First-principles data

Calculations on triclinic C4H8N2O2Se (P-1) (under biaxial strain of +1% in the (010) plane) with rVV10 (remark: doubtful) yield an electron effective mass of 3.29 m_0.